crystal & space group & system & theory & remark & result \\
\hline
Cl loss from adsorbed NiCl$_{2}$ to give NiCl* and Cl* on the Al/Ni termination of NiAl(110) after preadsorption of 7.5 CH$_{3}$/nm² & - & 0.94 nm² surface supercell & RPBE//rev-vdW-DF2 & the layer rearranges into a higher form than its reference, and a lower one may exist; the layer has a lower arrangement that the search missed; the saddle has no imaginary mode on a rigid slab; the barrier may be too low, as DFT didn't follow the whole path & activation energy from the adsorbed reactant 0.38 eV \\
an O vacancy with added N near the interface of amorphous Al2O3 on β-Ga2O3(-201) & - & 1.1 Å into the β-Ga2O3 from interface 1 & DFT (r2SCAN) & one site in one model; the same calculation in HSE06 missed its lab check & ε(+1/0) − E$_{VBM}$(β-Ga$_{2}$O$_{3}$) 0.48 eV; ε(0/-1) − E$_{VBM}$(β-Ga$_{2}$O$_{3}$) 2.16 eV \\
aqueous-phase F⁻ plus NH$_{4}$⁺ step cleaving the Ge-Ge bond of GeH(GeH$_{3}$)(OH)-GeH$_{3}$ (cluster representation of germanium) & - & 3 additional explicit water molecules, 1 M preassociated etchant, direct pathway without adduct formation & ωB97M-V/SMD//B3LYP-D4 & this method missed its lab check; ωB97M-V's barriers for Ge and SiGe are far above those from measured etch rates & effective activation Gibbs energy at 25 °C (maximum rise above the lowest preceding minimum, reactants included) 123.9 kJ mol⁻¹; log10 k (Eyring, per bond, k in s⁻¹, 25 °C, 1 M preassociated etchant) -8.9 \\
adsorbate-free Al (111) facet & - & C atom (bonded to 3 H and C; one of 2 alike) of intact adsorbed AlMe2(OiPr), coverage = 0.91/nm2 & r2SCAN ΔSCF on r2SCAN+rVV10 geometries & not checked against measurements & initial-state part of the C 1s shift (relative to C bonded to 3 H and C in gaseous AlMe2(OiPr), after adding the adsorbate-free surface's work function) 0.79 eV \\
hydroxylated bixbyite In$_{2}$O$_{3}$(111) with 3.4 bridging OH nm⁻² & - & reaction O-InMe2* + N2O → O-InMe(OMe)* + N2 (oxidant's insertion; following O-H* + InMe3 → O-InMe2* + CH4; the grafted In is bonded to one O and one OH of the surface), 1.78 nm² surface cell & transition-state theory on rev-vdW-DF2//r2SCAN+rVV10 & not checked against measurements & log10(r/s⁻¹) per free site from the gas at 1 Torr and 100 °C -18.0; log10(r/s⁻¹) per free site from the gas at 1 Torr and 200 °C -13.5; log10(r/s⁻¹) per free site from the gas at 1 Torr and 300 °C -10.5; log10(r/s⁻¹) per free site from the gas at 1 Torr and 400 °C -8.4; decadic logarithm of the unimolecular rate constant (s⁻¹) for reaction of the adsorbed complex at 100 °C -11.1; decadic logarithm of the unimolecular rate constant (s⁻¹) for reaction of the adsorbed complex at 200 °C -5.9 \\
NbSi$_{2}$ (niobium disilicide) & P6$_{2}$22 & Ir diffusion by exchange with a vacancy, occupying the Nb lattice site, associated with a missing Nb atom & PBEsol on r2SCAN geometries & the same calculation in r2SCAN missed its lab check; an upper bound & extrinsic diffusion activation energy (fixed vacancy concentration) 4.65 eV \\
non-crystalline In-Zn oxide of metal composition In:Zn = 2:1 & - & O atom (bonded to 3 In and 1 Zn; 3.28 Å from the defect) at an O vacancy holding one H (charge +1; as H on metal; the missing O was bonded to 3 In and 1 Zn; nearest metals Zn at 2.0 Å, In at 2.1 Å, In at 2.2 Å, In at 2.8 Å and In at 3.5 Å) & DFT (r2SCAN) & not checked against measurements; a learned potential made the glass; without the cell's charged background, about 0.2 eV higher per unit of positive charge; with the core hole its sign may differ & initial-state contribution to the O 1s binding energy shift from the average over O atoms in the defect-free film -0.29 eV; ΔE$_{B}$(O 1s, initial state) with respect to the same site in the defect-free cell 0.16 eV \\
H interstitial near the o-Hf$_{0.5}$Zr$_{0.5}$O$_{2}$(100)/a-Al$_{2}$O$_{3}$ interface & - & 0.2 Å inside o-Hf$_{0.5}$Zr$_{0.5}$O$_{2}$ from interface #2, 1 O neighbours at charge +1, 1 Al neighbours at charge -1 & TASK & one site in one model; its depth differs with its charge; the same calculation in HSE06 missed its lab check & E$_{t}$ − E$_{V}$ (+1/-1, o-Hf$_{0.5}$Zr$_{0.5}$O$_{2}$) 3.11 eV \\
HfZrO$_{4}$ (HZO) & Pc & Sb at the Hf position (Sb$_{\mathrm{Hf}}$), N↑ − N↓ equivalent to 0 μB at q = +1 and 1 μB at q = 0 & DFT (r2SCAN) & one charge is never the lowest (negative U); such barriers missed their lab check, and real ones can be far lower & Marcus barrier for conduction-band electron capture by the +1 charge state 0.03 eV \\
zinc-blende indium(III) phosphide & F$\bar{4}$3m & Sb at the In position (Sb$_{\mathrm{In}}$), N↑ − N↓ equivalent to 0 μB at q = +2 and 1 μB at q = +1 & hybrid DFT (HSE06) & such barriers missed their lab check, and real ones can be far lower & Marcus barrier for conduction-band electron capture by the +2 charge state 0.04 eV; classical hole capture barrier at charge +1 from the configuration coordinate diagram 0.39 eV; Marcus-theory energy barrier to hole capture, initial charge +1 0.32 eV \\
gas-phase protolysis Ru(EtCp)(dmpd) + HCOOH → Ru(HCOO)(dmpd) + EtCpH & - & EtCpH: 1-ethylcyclopentadiene, dmpd: 2,4-dimethylpentadienyl & ωB97X-D3(BJ) & - & entropy change from separated reactants to the transition state on the singlet potential energy surface at 298 K and 1 bar -167.2 J/(mol K); vibrational zero-point component of Δ‡H on the singlet PES referenced to the separated reactants -2.8 kJ mol⁻¹ \\
gas-phase dissociative ionization e⁻ + IrCp(NCMe) → Ir(NCMe)⁺ + Cp + 2 e⁻ & - & NCMe: acetonitrile & r2SCAN-D4//ωB97X-D3(BJ) & not checked against measurements & thermodynamic threshold (T = 0 K) 11.83 eV \\
reaction Mo(CH2CHCH2)Cp(CO)2* → Mo(CH2CHCH2)Cp(CO)* + CO* on Mo(110) precovered with 11.4 H per nm² & - & 1.75 nm² surface supercell & rev-vdW-DF2 & this method missed its lab check on clean surfaces' barriers; the barrier may be far too high, as the top wasn't joined to the reactant; no saddle, as the path falls straight to the products & barrier along the proposed path, relative to the gas-phase reactant -2.78 eV \\
reaction of SiF$_{3}$(CH$_{2}$SiH$_{3}$) with H$_{2}$O$_{2}$ in water to give SiF$_{3}$(OCH$_{2}$SiH$_{3}$) and H$_{2}$O & - & undissociated solutes at 1 mol L⁻¹ in pure water, no explicit solvent molecules & LC-ωPBE-D3(BJ)/SMD//B3LYP-D4 & checked against only a few measurements & ΔG of reaction (25 °C) -287.0 kJ mol⁻¹ \\
NF$_{3}$ adsorbed on hydroxylated m-HfO$_{2}$(001), 7.6 bridging OH nm⁻² & - & coverage 0.95 per nm², reacted: split into NO (with O from the surface, on O) and 3 × F (on Hf), 3 F-N bonds opened & r2SCAN+rVV10 & not checked against measurements; other products may be lower & reactive adsorption energy relative to the gas-phase molecule (negative = exothermic) -5.73 eV \\
O vacancy with added H near the interface of SiO$_{2}$ on relaxed Si$_{0.25}$Ge$_{0.75}$(001) & - & 0.0 Å from interface 1 on the amorphous SiO$_{2}$ side & hybrid DFT (HSE06) & one site in one model; this method missed its lab check & +1/-1 CTL relative to the Si$_{0.25}$Ge$_{0.75}$ VBM 0.32 eV \\
AlAs & F-43m & perfect screw dislocation, Burgers vector 1/2⟨110⟩, line along ⟨110⟩, core structure: shuffle set, in the middle of a six-membered ring, dipole array with cores 20 Å apart & DFT (r2SCAN) & the same calculation in HSE06 missed its lab check & E$_{HOMO}$ − E$_{VBM}$(bulk), with bulk E$_{g}$ = 1.81 eV 0.25 eV; lowest empty electronic level referenced to the bulk E$_{v}$ (E$_{g}$,bulk = 1.81 eV) 1.66 eV \\
MgO (magnesia) & Fm$\bar{3}$m & Fe at the Mg position (Fe$_{\mathrm{Mg}}$), charge +1, spin 5/2, about Oh symmetry, nucleus: O with 1 Fe at 2.05 Å and 5 Mg at 2.12 to 2.18 Å, 2.05 Å from the atom with the most spin, mean of 6 alike & hybrid DFT (HSE06) & - & a$_{iso}$(¹⁷O) -10.1 MHz; uniaxial hyperfine constant b of the oxygen-17 nucleus (A∥ = a + 2b) -2.57 MHz; C$_{Q}$(¹⁷O) -1.60 MHz; EFG asymmetry (V$_{xx}$ − V$_{yy}$)/V$_{zz}$ 0.00; atomic spin population (Voronoi partitioning) 0.113 electrons; s-projected spin magnetization within the atom's PAW sphere 0.006 electrons \\
Sn on In's site near the interface of amorphous HfO2 on amorphous In2O3 & - & 3.0 Å into the amorphous In2O3 from interface 1 & hybrid DFT (HSE06) & one site in one model; a metastable level; the glass itself may hold the carrier; includes a wider rearrangement of the stack; involves a charge at which the stack's own anions bond to each other; this method missed its lab check & (+3/+2) charge transition level above the a-In$_{2}$O$_{3}$ VBM 2.01 eV \\
gas-phase dissociation Ti(NMe2)3(O2CH) → Ti(NMe2)2(O2CH) + NMe2 & - & - & ωB97M-V//ωB97X-D3(BJ) & not checked against measurements & BDE(0 K) 2.76 eV \\
bond cleavage in AlH(CH$_{3}$)$_{2}$* yielding Al(CH$_{3}$)$_{2}$* and H* on the Al/Ir-terminated (110) facet of IrAl decorated with Ir adatoms at 15.6 nm⁻² & - & 1.02 nm² surface supercell & harmonic transition-state theory on RPBE//rev-vdW-DF2 & a bond is so stretched that an adsorbate may be little more than its pieces; a pose with a barely broken bond is lower; an adsorbed state may be short-lived; it may split as it lands & log₁₀ of the forward rate constant k$_{f}$ (s⁻¹) at 200 °C 9.1; log₁₀ of the forward rate constant k$_{f}$ (s⁻¹) at 300 °C 9.9; log₁₀ of the forward rate constant k$_{f}$ (s⁻¹) at 400 °C 10.4 \\
MoC (molybdenum monocarbide) & P$\bar{6}$m2 & dissolved Mg, Δμ$_{i}$ ≤ 0 and vacancy E$_{f}$ ≥ 0 as the only bounds on the rich limits, no limits from other compounds & PBEsol on r2SCAN geometries & the same calculation in r2SCAN missed its lab check & Q (V_Mo mechanism, equilibrium, Mo-rich, from the most stable site) 8.76 eV; C-rich equilibrium activation enthalpy of diffusion via V_Mo, with its most stable site as the zero of energy 8.31 eV \\
3C-silicon carbide & F$\bar{4}$3m & Pb at the C position (Pb$_{\mathrm{C}}$), defect charge +3, spin moment 3 μ$_{B}$, concentration 1·10²⁰ cm⁻³, neglecting scattering by free electrons and holes & PBEsol (partly with r2SCAN force constants) + T-matrix and Boltzmann transport & the same calculation in r2SCAN missed its lab check on dopants that give free carriers; the defect's scattering is probably a little low; leaves out scattering by the defect's spin or reorientation; from a small supercell, whose images affect the defect strongly & phonon thermal conductivity at 300 K with defect-induced force-constant changes but no mass difference 227 W m⁻¹ K⁻¹ \\
zinc-blende SiGe & F$\bar{4}$3m & Tc at the Si position (Tc$_{\mathrm{Si}}$), ordered alloy, lowest-energy configuration for each charge state & DD-r2SCAN & not checked against measurements & defect relaxation volume for q = 0 2.8 Å³; min. slope of formation energy vs. (001) biaxial tensile strain across orientational variants of the defect, charge 0 -27 meV/%; maximum dE_f/dε over defect orientations for biaxial tensile strain in the (001) plane, charge state 0 -5 meV/%; minimum ∂E$_{form}$/∂ε over orientations, uniaxial tension along [110] with lateral relaxation, charge state 0 -13 meV/%; highest slope of formation energy vs. tensile strain among defect orientations, uniaxial stress along [110], charge 0 -3 meV/% \\